First-principles data

Within rev-vdW-DF2//r²SCAN+rVV10, the etch step (*Si)SiF3 + H2O(g) → *SiH + SiF3(OH)(g) (H2O breaking the last Si-Si back bond; once the site has reacted with 2 F2) on (2×1)-reconstructed Si(100) surface with each dimer atom capped by a single F (A_cell = 1.18 nm²) (remark: not checked against measurements; may include the relief of strain in an etched pit) is found to have an E_rxn (non-interacting products minus non-interacting reactants) of -1.07 eV, a reaction energy from separated reactants to adsorbed products of -1.51 eV and an E_des of the gaseous product of 0.44 eV.
Within ωB97X-D3(BJ), the reactant complex of the gas-phase reaction Ru(C2H5)Cp(CO)2 + cyclo[OSiH2OSiH2OSiH2OSiH2] → Ru(OSiH2OSiH2OSiH2OSiH2CH2CH3)Cp(CO)2 (singlet; second reactant: a molecular model of a siloxane ring of four Si; surface modeled: silica) is found to have a scissile Ru–C bond distance of 2.13 Å, a MBO of the Ru–C bond that breaks in the reaction of 0.91, a scissile Si–O bond distance of 1.63 Å, a MBO of the Si–O bond that breaks in the reaction of 1.10, a Ru–O separation for the bond created by the reaction of 4.18 Å and a Mayer bond order for the ruthenium–oxygen bond established in the course of the reaction of 0.00.